DFT results

| formula | symmetry | case | method | remark | net spin moment of the cell [μB] | largest spin moment on one atom [μB] |
|---|---|---|---|---|---|---|
| MnCsBr3 | P63/mmc, hexagonal | neutral Mn monovacancy, calculated in a cell of 30 atoms | N12 | not the ground state | 23 | 4.311 |
| Al3In4P6As | R3m, rhombohedral | neutral In monovacancy (site 2 of 4), calculated in a cell of 42 atoms | PBEsol+D3(BJ) | doubtful | 0.001 | 0.000 |
| Ta2CoBa3O9 | P-3m1, trigonal | Sn substitutional on Ta, site fraction 1/4 | r²SCAN+rVV10 | - | 7 | 2.929 |
| ZrS3 | P21/m, monoclinic | Al substitutional on S (site 2 of 3), site fraction 1/36 | r²SCAN+D3(BJ) | doubtful | 0.004 | 0.070 |